Simulation summary

crystal & symmetry & functional & formation enthalpy [eV atom⁻¹] \\
\hline
VBeLiO$_4$ & I$\bar{4}$ & r2SCAN+U & -2.6 \\